With r2SCAN+D3(BJ)+SOC, we obtain for Cd2HgZnSe3S (Pmm2) an atomic volume of 25.9 Å^3/atom. Calculations on Ba2P (I41/amd) with PBEsol yield an atomic volume of 46.0 Å^3/atom. With PBEsol, we obtain for Mg4Mn4SiGe3 (I4mm) an atomic volume of 15.6 Å^3/atom. With HSE03, we obtain for WVSi4 (P4/nmm) an atomic volume of 13.0 Å^3/atom. With r2SCAN+rVV10, we obtain for InSiTe3 (C2/m) an atomic volume of 31.6 Å^3/atom. Calculations on TaMnCrS6 (Cm) with rVV10 yield an atomic volume of 19.2 Å^3/atom. With PBEsol, we obtain for B2PSb (R3m) (+1.5% uniaxial strain along [0001]) an atomic volume of 14.9 Å^3/atom. Calculations on MgYAu2Ga2 (P-3m1) with rev-vdW-DF2 yield an atomic volume of 19.2 Å^3/atom. Calculations on YAu2Al2 (I4/mmm) with PET-MAD-S 1.6 (machine-learned potential) yield an atomic volume of 19.6 Å^3/atom. With TM, we obtain for LaAlF6 (Fm-3m) an atomic volume of 17.7 Å^3/atom. Calculations on PtTeO4 (I-4) with PBEsol yield an atomic volume of 15.0 Å^3/atom. With HISS, we obtain for WMoSi2C4 (P3m1) ([0001] axis strained uniaxially by +2%) an atomic volume of 11.3 Å^3/atom.